1. Zr3Te2Se (R32): SevenNet-0 (machine-learned potential) V/N 23.1 Å³ per atom
2. Ga2Zr (Cmcm): DFT-r2SCAN volumetric mass density 6.968 g/cm^3, average nearest-neighbor distance 2.740 Å, unit cell dimension a 4.015 Å, unit cell dimension b 14.36 Å, unit-cell parameter c 3.814 Å, mean radius of the first coordination shell around the gallium site 2.827 Å
3. Al2Co3Zr (P4/mmm): DFT-r2SCAN V/N 12.8 Å³ per atom
4. Ba2HFI2 (P-4m2), +1.6% axial strain in the [110] direction: DFT-PBEsol low-frequency dielectric constant 9.9
5. Ca4Cl3FAt4 (I-42m): rVV10 V/N 30.2 Å³ per atom
6. cadmium gallate (P-42m): GFN1-xTB (tight binding) wavenumber of the lowest-lying optical phonon at the Brillouin zone centre (negative if imaginary) 55.98 1/cm
7. PtLi2Sb (F-43m): SCAN formation energy -0.83 eV atom⁻¹
8. NbTaRb2O6 (Imm2): DFT-r2SCAN formation energy -2.76 eV atom⁻¹
9. Cu3BaO4 (Cmmm), +3% axial strain in the [001] direction: DFT-HSE06 (remark: doubtful) net magnetization 0.12 Bohr magnetons per atom
10. Rb2SCl4I2 (I4/mmm): WC harmonic average of the effective mass of holes over crystal directions 0.240 m_0
11. Ag2Cu3In (P-62m): HISS calculated VBM–CBM gap 0.00 eV
12. PbSr3S4 (Pmmm): r²SCAN0 calculated smallest valence-to-conduction band gap at the same k-point 3.926 eV